Simulation summary

With r2SCAN, we obtain for a neutral gold-on-scandium antisite (Au_Sc) in Au2RhSc (space group P4/mmm) (32-atom cell) an average outward displacement of the defect's nearest neighbors of 0.021 Å and a largest displacement of a host atom of 0.060 Å.
Calculations on a neutral cobalt monovacancy (V_Co) (site 1 of 2) in G-phase Al16Co7Ti6 (29-atom cell) with r2SCAN yield an average outward displacement of the defect's nearest neighbors of 0.001 Å and a largest displacement of a host atom of 0.065 Å.
With r2SCAN, we obtain for a neutral Ge-on-Si antisite (4-fold site) in HfGe2Si3N8 (space group C2/m) (56-atom cell) an average outward displacement of the defect's nearest neighbors of 0.088 Å and a largest displacement of a host atom of 0.094 Å.
With r2SCAN, we obtain for a neutral aluminum-on-nickel antisite (Al_Ni) in AlNiCoFe (space group F-43m) (32-atom cell) an average outward displacement of the defect's nearest neighbors of 0.053 Å and a largest displacement of a host atom of 0.088 Å.